Simulation summary

[PBE+D3(BJ)] trigonal MoSeTe (P-3m1), 2D sheet, number of layers: 1 (remark: doubtful): electron affinity = 4.10 eV
[r2SCAN] rhombohedral Al2O3 (R3m), (11-20) slab, slab thickness = 4.5 Å: electron affinity = 3.03 eV; vs experimental value: Al2O3 (phase not stated): electron affinity 1.35 eV
[PBE] BaZn2As2, (101)-cut slab, thickness ≈ 8 Å, indices referred to the ordered cell, P substituted for the outermost As: electron affinity = 3.72 eV
[PBEsol] rhombohedral ordered Hg0.5Zn0.5Te (R3m), (11-20) slab, slab thickness = 8.9 Å: electron affinity = 3.96 eV
[HSE06+D3(BJ)] 3C-SiC (F-43m), (110) surface, 15.4 Å film, hydrogen-capped: electron affinity = 3.11 eV
[PBEsol] rhombohedral ordered Mg0.5Cd0.5S0.5Se0.5 (R3m), (11-20) slab, slab thickness = 4.2 Å: electron affinity = 3.65 eV
[PBE] orthorhombic ordered ZnSe0.5S0.5 (Pmn2_1), (100) slab, slab thickness = 7.8 Å: electron affinity = 3.25 eV
[optB86b-vdW] Pb5Se4Te (C2/m), (100) surface, 6.3 Å film: electron affinity = 4.23 eV
[LDA] tetragonal ordered YSc0.5In0.5N2 (I-4m2), (100) slab, slab thickness = 12.0 Å: electron affinity = 2.93 eV
[r2SCAN+rVV10] rhombohedral GeBi2Te4 (R3m), 2D sheet, 2 layers thick (remark: doubtful): electron affinity = 4.22 eV
[PBE] rhombohedral Al2NP (R3m), (11-20) slab, slab thickness = 7.0 Å: electron affinity = 3.94 eV
[HSE06] MoS2, sheet: electron affinity = 4.16 eV
[LDA] trigonal Al5GaN6 (P31m), (10-10) slab, slab thickness = 4.7 Å: electron affinity = 3.67 eV
[HSE06@PBE] monoclinic InGa2Al3As6 (Cm), (010) slab, slab thickness = 6.1 Å: electron affinity = 4.75 eV
[PBEsol+D3(BJ)] rhombohedral Sb2STe2 (R3m), 2D sheet, number of layers: 1 (remark: doubtful): electron affinity = 3.83 eV
[r2SCAN] ilmenite-type MgSiO3, (11-20) slab, slab thickness = 4.7 Å: electron affinity = 2.31 eV
[LDA] brizziite (NaSbO3), (11-20) slab, slab thickness = 8.0 Å: electron affinity = 5.27 eV
[HSE06] MoSSe, 2D sheet (remark: doubtful): electron affinity = 3.64 eV
[PBE0@PBE] orthorhombic Li5AlO4 (Pmmn), (010) slab, slab thickness = 6.4 Å: electron affinity = 1.19 eV
[HSE06@PBE] Ga2TeSe, sheet (remark: doubtful): electron affinity = 3.31 eV
[LDA] trigonal SnSSe (P3m1), 2D sheet, 3 layers thick (remark: doubtful): electron affinity = 5.39 eV
[r2SCAN+rVV10] tetragonal TlInSe2 (I4/mcm), (101) slab, slab thickness = 5.1 Å: electron affinity = 3.42 eV
[PBEsol] wurtzite CdTe (P63mc), (11-20) surface, 11.5 Å film: electron affinity = 3.88 eV; vs experimental value: CdTe (F-43m): electron affinity 4.28 eV (p-type)
[AM05] rhombohedral MnZn4Se5 (R3m), (11-20) slab, slab thickness = 6.1 Å: electron affinity = 4.32 eV